Simulation summary

Within PET-OMAD-S (machine-learned potential), Ga2AlAs3 in P3m1, #156 ((10-10) in-plane biaxial strain of -2.4%) is found to have a lowest q = 0 optical phonon frequency ν_opt (minus sign if imaginary) of 48.10 cm⁻¹.